r2SCAN-L predicts that Be2PH (Pmc21) has a mean ³¹P NMR shielding constant of 765 ppm and a spread of ³¹P isotropic shieldings across sites of 41 ppm.